DFT results

According to HSE06@PBE, the (11-20) surface of MgCdS2 in P3m1 (8.1 Å film) has an ionization potential of 7.01 eV.
At the revPBE level, the (010) surface of Cs2AgCuO2 in C2/m (11.8 Å film) shows an ionization potential of 2.03 eV.